rev-vdW-DF2 run on tetragonal PtNi₂ intermetallic in I4/mmm, tetragonal finished: total magnetic moment per atom = 0.5 μB/atom
PBE+U run on tetragonal CsK₂Ni₂F₇ (cesium potassium nickel fluoride) in I4/mmm, tetragonal finished: total magnetic moment per atom = 0.0 μB/atom
PBE+D3(BJ) run on monoclinic Mn₅O₁₂Sb in C2/m, monoclinic, (001) biaxial strain, ε = +2.4% finished: total magnetic moment per atom = 0.8 μB/atom
DFT-PBEsol run on tetragonal Eu₃F₂In₂O₅ in I4/mmm, tetragonal finished: total magnetic moment per atom = 1.7 μB/atom
DFT-PBE run on α-iron finished: total magnetic moment per atom = 2.2 μB/atom [expt.: saturation moment per atom 2.2 μB (bcc)]
DFT-r2SCAN run on CrNbN2 in Fd-3m finished: total magnetic moment per atom = 0.6 μB/atom
DFT-r2SCAN run on β-manganese dioxide, (001) biaxial strain, ε = -0.5% finished: total magnetic moment per atom = 0.0 μB/atom
LDA (VWN) run on tetragonal Mn₂FeCo intermetallic in P4/mmm, tetragonal, uniaxial strain ε = +1% along [001] finished: total magnetic moment per atom = 1.7 μB/atom
LDA+U run on monoclinic Mg₃MnO₄ (magnesium manganese oxide) in C2/m, monoclinic, uniaxial strain ε = +1.5% along [001] finished: total magnetic moment per atom = 0.0 μB/atom
DFT-PBEsol run on RuCo2Cu in C2/m, +3.6% uniaxial strain along [010] (remark: not the ground state) finished: total magnetic moment per atom = 0.6 μB/atom
DFT-PBEsol run on monoclinic MnO₂S₂V in Pm, monoclinic, under 8 GPa pressure finished: total magnetic moment per atom = 0.4 μB/atom
DFT-PBEsol run on FeCr2S4 in Fd-3m, +2.4% uniaxial strain along [110] finished: total magnetic moment per atom = 0.3 μB/atom [expt.: unstrained FeCr2S4 (spinel, Fd-3m): saturation moment per atom 0.227 μB]